Calculated properties

W13Mn3 in Amm2; r²SCAN; calculated band gap with SOC: 0.00 eV
orthorhombic La₃Cu₄Sn₄ in Immm, No. 71; r²SCAN; calculated band gap with SOC: 0.00 eV